Simulation summary

Calculations on the (Vac$_{N}$–Vac$_{Al}$) defect complex in AlN (charge -1, spin 1/2, about Cs symmetry, nucleus: Al with 3 N at 1.84 to 1.85 Å, with the most spin, mean of 2 alike) with DFT-HSE06 (remark: the isotropic part lacks core polarization) yield a ²⁷Al principal hyperfine constant A$_{ii}$ (smallest in magnitude) of 91.1 MHz, an intermediate-magnitude principal value of the ²⁷Al hyperfine tensor of 91.7 MHz and a largest-magnitude principal value of the ²⁷Al hyperfine tensor of 141 MHz.
Calculations on the (H$_{i}$–Vac$_{O}$) defect complex in corundum (Al$_{2}$O$_{3}$) (charge 0, spin 1/2, about C1 symmetry, nucleus: Al with 5 O at 1.85 to 2.07 Å, 2.72 Å from the atom with the most spin) with DFT-HSE06 (remark: this charge is never the stable one; the isotropic part lacks core polarization) yield a ²⁷Al principal hyperfine constant A$_{ii}$ (smallest in magnitude) of 305 MHz, an intermediate-magnitude principal value of the ²⁷Al hyperfine tensor of 306 MHz and a largest-magnitude principal value of the ²⁷Al hyperfine tensor of 357 MHz.